Computed values

SiH3 adsorbed on Si-terminated ZrSi2(021) (axes c < a < b)
functional: rev-vdW-DF2
net Bader charge of the adsorbate: -0.16 e
work function change upon adsorption at one adsorbate per 0.92 nm²: -0.29 eV
highest adsorbate normal-mode frequency (harmonic approximation): 2169 1/cm

TiSi2 (space group Fddd), randomly placed interstitial C atoms, 11.9 per 100 lattice sites, atoms at rest, averaged over directions
functional: PBEsol + Kubo-Greenwood
remark: not checked against measurements; a cell changed shape, which a film might not allow
ρ_0: 206 uOhm cm
residual electrical resistivity normalized by defect concentration: 17 μΩ cm per % of sites

fourth intermediate in the aqueous cleavage of the Si-N bond of Si(NH2)F2-NH2 (a cluster model of silicon nitride) by water (helped by H3PO4), 3 further explicit waters, etchant at 1 mol/L, associative path; at this point: adduct
functional: B3LYP-D4/C-PCM
length of the Si–N bond to the leaving group: 1.922 Å

a-TiO₂ with a surface OH coverage of 4.1 per nm², reaction O-H* + Ru(EtCp)2 → O-Ru(EtCp)* + EtCpH (Ru(EtCp)2 = bis(ethylcyclopentadienyl)ruthenium) at a full inhibitor layer of ethanol (bound by EtOH + OH* → C2H5O* + H2O; 4.1 per nm²), less one molecule per cell,, 1.46 nm² cell
functional: r2SCAN+rVV10
remark: not checked against measurements; one patch of a glass that a learned potential made; the separated products may be too high
reaction energy from the separated reactants to the separated products: 2.09 eV

gas-phase ion-pair formation e⁻ + BCl(NMe2) → BCl⁻ + NMe2⁺ + e⁻
functional: ωB97M-V//ωB97X-D3(BJ)
remark: not checked against measurements; a ground state's spin is unsure; the ion is taken intact, though it has a lower isomer
0 K thermochemical limit for the reaction: 12.51 eV

Cl on S's site beside Cl on S's site in the same plane in free-standing monolayer 2H-WS2
functional: rev-vdW-DF2
remark: such values missed their lab check
E(2+/+) - E_VBM: 0.12 eV
E_CBM - E(2+/+): 1.75 eV
ε(+2/+1) vs. vacuum: -5.81 eV
E(+/0) - E_VBM: 0.93 eV
E_CBM - E(+/0): 0.93 eV
ε(+1/0) vs. vacuum: -5.00 eV

aminated monoclinic HfO₂(001) surface with 3.8 NH₂ and 3.8 OH groups per nm² (all in bridging sites), reaction NH2* + BuSH → SBu* + NH3 (BuSH = butanethiol), 1.06 nm² cell, gas at 10 Pa
functional: transition-state theory on optB88-vdW//r2SCAN+rVV10
remark: r2SCAN+rVV10 missed its lab check on sticking probabilities; the slab has a lower form
activation energy for reaction out of the adsorbed state from the Arrhenius equation at 250 °C: 0.45 eV
decadic logarithm of the rate coefficient in s⁻¹ for reaction out of the adsorbed state at 250 °C: 8.2
log10(k_rev/s⁻¹) at 250 °C: 11.1
log10 of the reactive sticking probability at 250 °C: -2.3

BN (space group F-43m), Sb on B's site
functional: DD-RSH-CAM
ZPL for capture of a valence-band hole (initial charge state +1): 4.45 eV
lattice reorganization energy λ (h⁺ capture, initial q = +1): 1.01 eV
average phonon energy for hole capture in charge state +1: 109 meV
lower limit on the Huang–Rhys factor for hole capture by a center of charge +1: 9.3
classical barrier for nonradiative hole capture in charge state +1: 2.92 eV
E_em (radiative h⁺ capture, initial charge +1): 3.44 eV

cubic RuSi (space group Pm-3m, No. 221), neutral V_Ru, removed Ru referred to the pure element
functional: r2SCAN+rVV10 on rescaled r2SCAN geometries
remark: not checked against measurements
defect formation energy: 2.07 eV

B–F bond scission of BF* to B* + F* over W(110)
functional: rev-vdW-DF2
remark: this method missed its lab check
activation barrier relative to the adsorbed reactant: 1.37 eV

the reaction RuCp2(g) → Ru(s) + 5 C2H2(g)
functional: ωB97M-V with measured sublimation enthalpies
remark: this method missed its lab check
heat of reaction at 298 K (ΔH): 9.63 eV

orthorhombic TiCu₃ (space group Pmmn, No. 59), r2SCAN structure, axes a < c < b
functional: r2SCAN + Boltzmann transport with a constant relaxation time
remark: this method missed its lab check on Hall coefficients for a constant mean free path; the mean Hall coefficient's sign depends on the scattering that is assumed; so anisotropic that a polycrystal's value can lie far from the mean
ordinary Hall effect (OHE) coefficient in a weak a-axis magnetic field at 295 K (negative for electrons): -1.42 ×10⁻¹⁰ m³/C
initial slope dρ_H/dB of the ordinary Hall resistivity for B ∥ b at 295 K (negative if electron-like): -0.367 ×10⁻¹⁰ m³/C
weak-field ordinary Hall constant at 295 K for a c-axis field (positive if hole-like): -0.378 ×10⁻¹⁰ m³/C
direction-averaged ordinary low-field Hall coefficient R_H at 295 K (negative for electrons): -0.722 ×10⁻¹⁰ m³/C

surface reaction Rh(CH₂CHCH₂)(CO)₂_ads → Rh(CH₂CHCH₂)(CO)_ads + CO_ads over Rh(111)
functional: harmonic transition-state theory on rev-vdW-DF2
remark: this method missed its lab check on barriers
200 °C forward rate constant, log10(k/s⁻¹): 10.7
300 °C forward rate constant, log10(k/s⁻¹): 11.1
400 °C forward rate constant, log10(k/s⁻¹): 11.5
log10 of the reverse rate constant in s⁻¹ at 300 °C, per site at unit coverages: 9.7
log10 of the reactive sticking probability at 300 °C: 0.0

the gas-phase dissociative electron attachment e⁻ + ReI → Re + I⁻
functional: B2GP-PLYP-D3(BJ)//ωB97X-D3(BJ)
remark: not checked against measurements; a ground state's spin is unsure
0 K thermochemical limit for the reaction: -0.95 eV

monoclinic InGaZnO₄ (space group P2/m, No. 10), Ir_Ga, Ga and Zn ordered in rows, charge +1, spin 1/2, about Cs symmetry, nucleus: Ga with 5 O at 1.89 to 2.23 Å, 3.16 Å from the atom with the most spin
functional: HSE
remark: the isotropic part lacks core polarization
⁶⁹Ga principal hyperfine coupling constant (smallest in magnitude): -10.1 MHz
intermediate-magnitude principal value of the ⁶⁹Ga hyperfine tensor: -11.0 MHz
principal value of A(⁶⁹Ga) with the greatest magnitude: -11.1 MHz

H + YCl₃ → HCl + YCl₂ (abstraction, gas phase)
functional: ωB97X-D3(BJ)
q_Y (Hirshfeld, product 1): 0.60 e
H-Cl bond length in the second product (bond formed by the reaction): 1.28 Å
H-Cl Mayer BO (bond formed, product 2): 0.99

gaseous Ti(OH)⁻, triplet, anion of: hydroxotitanium
functional: ωB97M-V//ωB97X-D3(BJ)
remark: the singlet is spin-contaminated, so the true gap is probably about twice this
E(singlet) − E(triplet): 0.40 eV

cubic Ir (space group Fm-3m, No. 225), dissolved La
functional: PBEsol on r2SCAN geometries
remark: the same calculation in r2SCAN missed its lab check on differences between solutes; may not be converged with the cell's size; this route is in doubt
equilibrium vacancy-mechanism diffusion activation energy Q, measured from its lowest-energy site: 3.40 eV

a-SiO₂ with a surface OH coverage of 4.1 per nm², HfCl4 adsorbed on a full inhibitor layer of tris(dimethylamino)(methyl)silane (bound by SiMe(NMe2)3 + H* → SiC5H15N2* + C2H7N; 1.4 per nm²), less one molecule per cell,, 1.45 nm² cell, gas at 10 Pa
functional: transition-state theory on optB88-vdW//r2SCAN+rVV10
remark: not checked against measurements; one patch of a glass that a learned potential made; the slab has a lower form; with estimated vibrations
common logarithm of the fraction of sites occupied by the intact molecule at equilibrium at 250 °C, disregarding reactions: -0.2

amorphous In-Ga oxide (In:Ga = 3:1), O atom (bonded to 2 In and 1 Ga; to 3 In without the defect; 3.22 Å from the defect) at an O vacancy holding one H (charge -1; as H on metal; the missing O was bonded to 3 In and 1 Ga; nearest metals In at 2.0 Å, Ga at 2.1 Å, In at 2.5 Å, In at 3.3 Å and In at 3.6 Å)
functional: HSE06 on r2SCAN geometries
remark: such values missed their lab check; a learned potential made the glass; it may ionize in a larger cell; metals trap two of the electrons, and in HSE06 such forms are almost never as stable as charge +1; includes a lasting rearrangement of the glass
NQCC C_Q for ¹⁷O: 4.69 MHz

clean (110) surface of molybdenum, F atom (in F3Si; bonded to Si, and to Mo of the surface; one of 2 alike) of reacted SiF4 (split into F3Si (on Mo) and F (on Mo)), coverage 0.89 per nm²
functional: PBEsol ΔSCF on r2SCAN+rVV10 geometries
remark: its lab check passed, but had no case like this; other products may be lower
binding energy of the F 1s photoemission line (zero at the Fermi level, calibrated using one measured line): 685.75 eV

splitting of a free AlCl(OSiH₃) molecule into neutral Al(OSiH₃) and Cl fragments
functional: PBE0-D3(BJ)//ωB97X-D3(BJ)
remark: not checked against measurements
bond dissociation energy at 0 K: 3.07 eV

TaCl₅ adsorbed on the (0001) face of β-Si₃N₄ carrying 6.0 × 10¹⁴ cm⁻² OH and 6.0 × 10¹⁴ cm⁻² NH, coverage 0.67 per nm², intact
functional: r2SCAN+rVV10
remark: not checked against measurements; the surface is metastable, as it has a lower form; a bond of the surface opens
E_slab+ads − E_slab − E_ads,free: -1.48 eV

In(NMe2)3 adsorbed on bare β-Ga2O3(010), coverage 0.73 per nm², intact
functional: rev-vdW-DF2//r2SCAN+rVV10
remark: not checked against measurements; counts from the monomer, though the vapour can be largely dimers; the surface is metastable, as it has a lower form
E_slab+ads − E_slab − E_ads,free: -5.23 eV

the reaction SiCl3N(C(CH3)(NCH3))(CH3)* → SiCl2N(C(CH3)(NCH3))(CH3)* + Cl* on Si-terminated CoSi2(111)
functional: rev-vdW-DF2
remark: not checked against measurements; a lower, chelated state may have been missed
reaction energy relative to isolated adsorbed species, without coadsorbate interactions: -1.58 eV

non-polar orthorhombic (Pbcn) HfO2 with Al on 18.8% of the cation sites and compensating vacancies on 4.69% of the O sites, stress-free, one quasi-random Hf26Al6O61 cell
functional: r2SCAN+rVV10
cell volume normalised by the number of cation sites: 34.75 Å^3

gas-phase dissociative ionization e⁻ + PH2(NMe2) → PH2 + NMe2⁺ + 2 e⁻
functional: CCSD(T)//ωB97X-D3(BJ)
remark: not checked against measurements; a ground state's spin is unsure; the ion is taken intact, though it has a lower isomer
0 K thermochemical limit for the reaction: 11.74 eV

gaseous InFBr, name: bromofluoroindium
functional: ωB97M-V//ωB97X-D3(BJ)
ΔE_relax (cation, neutral geometry → cation geometry): -1.01 eV
negative-ion energy change on relaxing from the neutral's geometry: -0.52 eV

O vacancy near the o-Hf₀.₅Zr₀.₅O₂(100)/a-SiO₂ interface, 3.0 Å into the amorphous SiO2 from interface 1, at a site bonded to 2 Si
functional: HSE
remark: one site in one model; this method missed its lab check
isotropic Si-29 hyperfine coupling constant of the atom with the largest spin density, charge state +1: -1164.7 MHz

an isolated pair of neutral I and Cs atoms, lowest electronic state found
functional: scalar-relativistic r2SCAN
relative energy E_rel of the second-lowest vs. the lowest electronic configuration found at 0.35 Å: 0.42 eV
relative energy E_rel of the second-lowest vs. the lowest electronic configuration found at 0.6 Å: 0.69 eV
relative energy E_rel of the second-lowest vs. the lowest electronic configuration found at 0.8 Å: 0.05 eV
relative energy E_rel of the second-lowest vs. the lowest electronic configuration found at 0.9 Å: 0.58 eV
relative energy E_rel of the second-lowest vs. the lowest electronic configuration found at 1 Å: 0.45 eV
relative energy E_rel of the second-lowest vs. the lowest electronic configuration found at 1.1 Å: 0.56 eV

unsaturated bond on a Si atom bonded to three N atoms, close to the interface of Si₃N₄ on the polar faces of Al₀.₂₅Ga₀.₇₅N, 5.1 Å into the amorphous Si3N4 from interface 2, the N face, (000-1), of Al0.25Ga0.75N against Si3N4, total charge +1, reaction: Si-H + H on an anion → bare Si + H2
functional: r²SCAN
remark: one path at one site in one model; the H2 is bound to the site; the reactants have a lower arrangement; only H's modes are counted; not checked against measurements
zero-point energy of the transition state minus that of the reactant state, with hydrogen: -0.152 eV
ZPE correction to the forward barrier (D): -0.107 eV
zero-point vibrational energy correction to the reverse activation barrier, ordinary hydrogen (¹H): 0.019 eV
zero-point vibrational energy correction to the reverse activation barrier, deuterium isotope: 0.014 eV
ΔZPE of reaction for H: -0.171 eV
ΔZPE of reaction for D: -0.121 eV

gas-phase reaction P(CF3)Cl2 → PCl2 + CF3
functional: PBE0-D3(BJ)
bond-breaking enthalpy at 298 K: 248.2 kJ mol⁻¹
ΔS of reaction at T = 298 K and p = 1 bar: 183 J/(mol K)